Calculated properties

Crystal, Symmetry, Case, Theory, Remark, Surface energy per unit area [J/m^2]
Ba2CaUO6(010) surface, P2_1/c, slab thickness = 6.1 Å, LDA, -, 1.24
Ti5Te4, I4/m, "(110) surface, 14.3 Å film", HSE06, doubtful: it includes the strain energy of another functional's geometry, 0.37
Sc4RhCu2Ga(10-10) surface, R-3m, slab thickness = 6.6 Å, r²SCAN+D3(BJ), -, 1.91
Rh8Cu, I4/mmm, "(110) surface, 11.3 Å film", optB86b-vdW, doubtful: it includes the strain energy of another functional's geometry, 2.77
Ti2GeSi3, Pmm2, "(110) surface, 9.0 Å film", rev-vdW-DF2, doubtful: it includes the strain energy of another functional's geometry, 1.63
HfN(10-10) surface, P6_3/mmc, slab thickness = 10.8 Å, PBEsol, -, 2.44
Fe3B2(101) surface, P4/mbm, slab thickness = 5.0 Å, r2SCAN, doubtful, 2.99
IrNi5Zn4(101) surface, P4/mmm, slab thickness = 10.4 Å, vdW-DF2, doubtful: it includes the strain energy of another functional's geometry, 1.15